First-principles data

We ran r2SCAN ΔSCF on r2SCAN+rVV10 geometries on a Xe atom (no bond to the surface) of reacted XeF2 (split into Xe (with no bond to the surface) and 2 × F (on Si)) on Si(110):H with a single H on every topmost Si atom (coverage 0.80 per nm²) (remark: its lab check passed, but had no case like this; other products may be lower) and found that its core-level Xe 3d5/2 binding energy (from the vacuum level of the adsorbate-free surface, calibrated to one measured line) is 675.07 eV.

When the reaction Si-O + H2O → Si-OH + H-O of one molecule with one Si-O bond in amorphous ZrSiO4 (at one 1.64 Å bond picked for a low transition state, with the attacked Si bonded to 4 O, and the leaving O to 1 Si and 2 Zr at angles of 100° and 137° to the bond) is calculated with rev-vdW-DF2 on r2SCAN+rVV10 geometries (remark: barely checked against measurements; a learned potential made the glass; other bonds change too; probably about 0.2 eV too low, to judge by coupled cluster on molecules; the search is unsure in glasses with a metal; the highest of 2 saddles; the attacked bond doesn't fully break), the transition-state energy (relative to the free gas and the empty glass) is 0.07 eV.

We ran harmonic transition-state theory on RPBE//rev-vdW-DF2 on the elementary step AlH(CH3)2* → Al(CH3)2* + H* at the Al/Co-terminated (110) surface of CoAl (remark: it probably has a faster way to split) and found that its log10 of the forward rate constant in s⁻¹ (200 °C) is 13.0, its log10 of the forward rate constant in s⁻¹ (300 °C) is 13.1, its log10 of the forward rate constant in s⁻¹ (400 °C) is 13.1, its log10 of the backward rate constant in s⁻¹ (300 °C, per site at unit coverages) is 12.3 and its log10 of the reaction probability per collision from the gas (300 °C) is 0.0.

We ran optB88-vdW//r2SCAN+rVV10 on the reaction O-H* + Ru(tmm)(CO)3 → O-Ru(CO)3(tmm·H)* (Ru(tmm)(CO)3 = tricarbonyl(trimethylenemethane)ruthenium) at a full inhibitor layer of acetylacetone (enol) (bound by Hacac + OH* → C5H7O2* + H2O; 2.8 per nm²), less one molecule per cell, on OH-terminated wz-CoO(0001), 5.7 bridge-bonded OH per nm², a model for cobalt's native oxide (1.40 nm² cell) (remark: not checked against measurements; other bonds change too; this method nearly closes the oxide's gap) and found that its reaction energy (from the separated reactants to the adsorbed products) is -0.71 eV.

We ran r²SCAN on the recoil ejection of O from the surface of amorphous SiO2 (1.4 free OH nm⁻²) (kick along the outward normal to the O atom, which has 2 O-Si bonds to the surface and lies 0.64 Å below the highest atom, 1.45 nm² cell at 0 K) (remark: not checked against measurements; a learned potential made the glass) and found that its frozen-atom removal energy (to take neutral O far away with every atom frozen) is 9.28 eV.

We ran HSE06 ΔSCF on r2SCAN+rVV10 geometries on a surface O atom (bonded to H and 2 Hf; 0.1 Å above the adsorbate-free surface's top heavy atom) beside reacted HCOOH (split into CHO2 (on Hf) and H (on O)) on clean (-111)-oriented monoclinic HfO2 surface (coverage 0.76 per nm²) (remark: its lab check passed, but had no case like this; other products may be lower) and found that its core-level O 1s binding energy (from the vacuum level of the adsorbate-free surface, calibrated to one measured line) is 537.09 eV and its core-level O 1s binding-energy shift (relative to the substrate's own line) is 1.61 eV.

When the S-Be pair (S_O–Be_Ga) in beta-gallium sesquioxide (charge +3, at a 6-fold site of Ga and a 4-fold site of O, C1 but nearly Cs symmetry, local vibrational mode: the highest of 3) is calculated with RPBE at r2SCAN's lattice (remark: its lab check passed, but had no case like this; the structure may be metastable in r2SCAN), the harmonic wavenumber is 892 cm-1.

We ran GGA-PBEsol on wurtzite-structure AlN containing 16.7 at.% magnesium and 16.7 at.% titanium relative to total cations ((0001) film at 0% biaxial strain, one quasi-random Al32Mg8Ti8N48 cell) (remark: the same calculation in r2SCAN+rVV10 missed its lab check) and found that its electromechanical coupling kt² is 13.0 %.

We ran r²SCAN on interstitial H near the interfaces of Hf0.5Zr0.5O2 over SiO2 on Si(001) (1.4 Å into the amorphous Hf0.5Zr0.5O2 from interface 3, the second interface of SiO2 with Hf0.5Zr0.5O2, bonded to 1 O at charge +1, bonded to 2 Hf + 1 Zr at charge -1) (remark: one site in one model; shallow levels aren't counted; includes a wider rearrangement of the stack; its depth differs with its charge) and found that its stable charge with the Fermi level at the VBM of Si is 1 e and its stable charge with the Fermi level at the CBM of Si is -1 e.

We ran RPBE on r2SCAN geometries on Cu hopping between interstitial positions in nickel monosilicide (space group Pnma) (axes b < a < c) (remark: not checked against measurements) and found that its migration barrier (along [010]) is 1.39 eV, its migration barrier (within the (100) plane) is 1.48 eV, its migration barrier (in all three dimensions) is 1.58 eV, its solution energy at the highest saddle (against bulk Cu) is 3.04 eV, its energy of the true interstitial above the lowest form, where it takes a host atom's site is 0.28 eV and its migration barrier as a true interstitial, never resting on a host atom's site is 1.20 eV.

When the gas-phase dissociative electron attachment e⁻ + SnF4(NHMe2) → SnF4⁻ + HNMe2 is calculated with ωB97M-V//ωB97X-D3(BJ) (remark: not checked against measurements), the thermochemical threshold energy at 0 K is -1.03 eV.

We ran rev-vdW-DF2 on Al-terminated RuAl(100) slab carrying adsorbed Al(N(CH3)2)F2 and found that its longest Al-F bond length within the adsorbate is 1.83 Å.

We ran r²SCAN on an O atom (bonded to 1 In and 2 Ga; 3.62 Å from the defect) at interstitial H (charge -1; as a hydroxyl; nearest metals Zn at 2.3 Å, Zn at 2.5 Å, Ga at 2.6 Å, Zn at 2.6 Å and Ga at 2.7 Å) in InGaZnO4 in the amorphous state (remark: such values missed their lab check; a learned potential made the glass; metals trap two of the electrons, and in HSE06 such forms are almost never as stable as charge +1) and found that its quadrupole coupling C_Q of ¹⁷O is 5.85 MHz and its field-gradient asymmetry η is 0.06.

We ran HSE06 on r2SCAN+rVV10 geometries on Sr_Hf–V_O complex at the 180° (010) domain wall in orthorhombic Pca2_1 Hf0.5Zr0.5O2 (with the tetragonal pattern kept and the polar layers in register, cations ordered in planes that alternate along c, charge 0, defect at (0, 0, 0) and (0.25, -0.25, 0.25) of the non-polar parent's cell, 3-fold O site, one defect per 53 Å² of wall) (remark: not checked against measurements; the defect partly reverses its neighbours; the defect changes its form as the wall passes) and found that its size of its energy difference between the two domains is 0.957 eV.

We ran PBEsol ΔSCF on r2SCAN+rVV10 geometries on a surface Ga atom (bonded to 3 As, and to N of the adsorbate; 0.1 Å below the adsorbate-free surface's top heavy atom) beside the adsorbed product of the step SiMe3(NMe2) → SiMe3* + NMe2* on bare GaAs (110) substrate (coverage 0.74 per nm²) (remark: its lab check passed, but had no case like this; its calibration, in a metal, may not carry over; the product may have lower forms) and found that its core-level Ga 2p3/2 binding energy (from the vacuum level of the adsorbate-free surface, calibrated to one measured line) is 1121.35 eV.

When gaseous Hf(NMe2)2(OEt) (name: bis(dimethylamido)(ethoxo)hafnium) is calculated with ωB97M-V//ωB97X-D3(BJ) (remark: not checked against measurements), the vertical ionization energy is 5.66 eV, the adiabatic ionization energy is 5.40 eV, the vertical electron affinity is 0.09 eV, the adiabatic electron affinity is 0.20 eV and the anion vertical detachment energy is 0.35 eV.

We ran scalar-relativistic r2SCAN on an isolated Ti⁰–Tl⁰ atom pair (lowest electronic state found, positive if the Tl end is positive) and found that its dipole moment (0.3 Å apart) is 1.97 D, its dipole moment (0.35 Å apart) is 2.31 D, its dipole moment (0.4 Å apart) is -0.60 D, its dipole moment (0.45 Å apart) is 2.65 D, its dipole moment (0.5 Å apart) is 1.71 D and its dipole moment (0.6 Å apart) is -4.54 D.

When the transition state in the aqueous oxidation of the Ge-H bond of Ge(SiH3)2(OH)-H (a cluster model of SiGe) by peracetic acid (3 further explicit waters, etchant at 1 mol/L, one-step oxidation; at this point: Ge-O forms, H-O forms, Ge-H breaks, O-O breaks and 2 H transfers) is calculated with B3LYP-D4/C-PCM, the Ge-H distance (bond to the leaving group) is 1.636 Å, the magnitude of the imaginary frequency is 788 cm-1, the Ge-O distance (forming bond) is 2.997 Å and the angle between the forming bond and the bond to the leaving group is 7 degrees.

We ran HSE on a Si_3≡Si• centre near the interface of SiO2 on Si0.75Ge0.25(001) strained to Si (0.8 Å into the Si0.75Ge0.25 from interface 2, total charge +1, reaction: Si-H + H on an anion → bare Si + H2) (remark: one path at one site in one model; the H2 is bound to the site; this method missed its lab check) and found that its energy of the transition state relative to the neutral dangling bond alone, H2 in the gas and a hole at the valence edge of Si0.75Ge0.25 is 0.61 eV and its energy of the final state relative to the neutral dangling bond alone, H2 in the gas and a hole at the valence edge of Si0.75Ge0.25 is 0.34 eV.

When gaseous CoMe(CO)4⁻ (doublet, rearranged, anion of: tetracarbonyl(methyl)cobalt) is calculated with ωB97X-D3(BJ), the shortest Co-C distance is 1.766 Å.

We ran RPBE//r2SCAN+rVV10 on the reaction In(CH3)3(g) + H* → In(CH3)2* + CH4(g) (exchange with a surface group; the molecule's C atom bonds to the surface group's H atom, and the rest of the molecule stays on the surface) at a surface N adatom on H-covered InN(0001) surface with (2×2) periodicity and N adatoms (1.30 nm² cell) (remark: not checked against measurements) and found that its activation barrier (from the adsorbed state) is 0.82 eV, its transition-state energy (relative to the separated reactants) is 1.36 eV, its reverse barrier (from the adsorbed products) is 1.70 eV and its overall barrier (largest rise from any state to a later one, desorption included) is 1.36 eV.

We ran PBEsol on r2SCAN geometries on the model's 39 N atoms bonded to six Ta in the electrode in a stack of sandwich of non-crystalline SiO2 between TaN(001) slabs (oxygen content raised by 4.0 atoms per nm²) (remark: atoms' shifts narrowly missed their lab check; one small model of the interface) and found that its mean initial-state N 1s binding-energy shift (relative to the mean line inside the electrode) is 0.06 eV, its lowest initial-state N 1s binding-energy shift (relative to the mean line inside the electrode) is -0.62 eV and its highest initial-state N 1s binding-energy shift (relative to the mean line inside the electrode) is 0.51 eV.

When the aqueous species Ru(C2H4N4)(OH)(H2O)4²⁺ (octahedral, doublet, ligand bound by 1 ring N, protonated at ring N; ligand, in any protonation state: 3-amino-1,2,4-triazole) is calculated with ωB97M-V/SMD//B3LYP-D4 with no outer waters, the intrinsic atomic orbital charge on Ru is 1.30 e, the intrinsic atomic orbital charge on the 3-amino-1,2,4-triazole ligand is 0.42 e, the intrinsic atomic orbital charge on the hydroxide ligand is -0.46 e, the mean intrinsic atomic orbital charge per water ligand is 0.19 e, the intrinsic atomic orbital charge on the most positive H is 0.447 e and the spin population on Ru is 0.83.

We ran PBE0-D3(BJ)//ωB97X-D3(BJ) on the gas-phase dissociative ionization e⁻ + SnHMe3 → SnMe3 + H⁺ + 2 e⁻ (remark: not checked against measurements) and found that its thermochemical threshold energy at 0 K is 16.76 eV.